Simulation summary

TM predicts that orthorhombic O₆PbSr₂Zr [Pmna] has an average volume per atom of 14.5 A^3/atom. DFT-PBEsol gives monoclinic GeSi₁₃ [Cm] (+1.6% [010] uniaxial strain) an average volume per atom of 20.5 A^3/atom. hybrid DFT (HSE06) gives tetragonal CaFe₂Si₂ [I4/mmm] (-2% [001] uniaxial strain) a density of states within about 0.2 eV of the Fermi energy of 0.364 states/eV per atom, a spin polarization P close to the Fermi level of -29.49 % and a maximum spin magnetic moment on a single atom of 1.470 μ_B. PBEsol+DMFT predicts that orthorhombic O₃PbRu [Pnma] has a largest screened d-shell local moment in the paramagnetic phase of 0.867 μ_B, a max. d-shell μ_inst of 1.699 μ_B and a QP mass enhancement of 1.930. DFT-PBEsol predicts that trigonal AlAsCsH [P3m1] (under biaxial strain of +0.8% in the (0001) plane) has a hole conductivity effective mass (directional harmonic mean) of 1.478 m_e, an E_strain of 0.843 meV atom⁻¹ and a ⟨σ∥⟩ (tension positive) of 0.694 GPa. rev-vdW-DF2 predicts that monoclinic ReSSe₅W₂ [Cm] (under biaxial strain of -1.5% in the (001) plane) has an average volume per atom of 19.6 A^3/atom. hybrid DFT (HSE06) predicts that hexagonal platinum monosilicide [P6₃/mmc] (in the PtGe lattice) has a calculated band gap Eg of 0.00 eV. Measurements on unstrained PtSi (phase not stated) find a band gap of 0 eV (metallic, no gap). DFT (r2SCAN) predicts that Nb5Ag3 [Cmm2] has an average volume per atom of 17.7 A^3/atom.